Simulation summary

| compound | space group | system | method | remark | result |
|---|---|---|---|---|---|
| MgZnO2 (Pmc21) with Ge on 12.5% of the Zn sites (2.6×10²¹ cm⁻³) | - | ordered alloy, periodic array of neutral dopants, at the undoped r2SCAN lattice, site symmetry m, no spin-orbit coupling | DFT (r2SCAN) | not checked against measurements | calculated band gap of the undoped host 2.657 eV |
| indium phosphide InP | F-43m, cubic | Si substituting for P at the In core of the full 60° dislocation, Burgers vector 1/2⟨110⟩, line along ⟨110⟩, glide plane (111), core structure: glide set, with a 5/7 ring and a single period, one defect per 16.7 Å of line | HSE06 on r2SCAN geometries | the same calculation in r2SCAN missed its lab check in Si; includes the potential of a charged line, which depends on the cell | binding energy to the dislocation (positive if they attract, Fermi level 0.24 eV above the valence band) 0.93 eV; binding energy to the dislocation (positive if they attract, Fermi level 1.2 eV above the valence band) 0.73 eV |
| monoclinic Ga2O3 | - | defect pair of Ca replacing Ga and Li replacing Ga, charge-state-specific ground-state geometry | DFT (r2SCAN) | not checked against measurements | relaxation volume (charge -1, Fermi level at the valence band top) 10.9 Å³; relaxation volume (charge -1, Fermi level at the conduction band bottom) 3.7 Å³; slope of the formation energy with tensile biaxial strain in the (001) plane (charge -1, Fermi level at the valence band top) -276 meV/%; slope of the formation energy with tensile strain under uniaxial stress along [100] (charge -1, Fermi level at the valence band top) -79 meV/% |
| clean (111) surface of Cu2O | - | Si atom (in C3H7Cl2Si; bonded to C and 2 Cl, and to O of the surface) of reacted Si(nPr)Cl3 (split into C3H7Cl2Si (on Cu and O) and Cl (on Cu)), at a coverage of 0.81/nm² | r2SCAN on r2SCAN+rVV10 geometries | another termination may be more stable; the surface is metastable, as it has a lower form; includes a rearrangement of the slab; other products may be lower; less sure, as electrons probably drifted into a level that the hole pulls down | Bader charge of Si (with the core hole, counting its charge) 2.26 e; adsorbate's gain of Bader electrons with the core hole (which overstates the charge transfer) 0.42 |